Simulation summary

Calculations on a sheet of MoReS4 (+1.6% biaxial strain in its plane) with LDA+SOC (remark: doubtful: the average over energy may be far from the value at the Fermi level itself, and can even change the other way) yield a density of states N(E) averaged over approximately EF ± 0.2 eV of 0.590 states/eV per atom.

With r²SCAN, we obtain for La₂AgPb (P4/mmm, no. 123) (under 6 GPa pressure) (remark: doubtful: the average over energy may be far from the value at the Fermi level itself, and can even change the other way) a density of states N(E) averaged over approximately EF ± 0.2 eV of 0.773 states/eV per atom.

With LDA, we obtain for AlB3As4 (Imm2) (remark: doubtful) a density of states N(E) averaged over approximately EF ± 0.2 eV of 0.053 states/eV per atom.

With PW91, we obtain for SnHgSeTe (Pmm2, no. 25) (uniaxial [001] strain of -1%) a density of states N(E) averaged over approximately EF ± 0.2 eV of 0.199 states/eV per atom and a ⟨vF⟩ of 6.719 10⁵ m/s.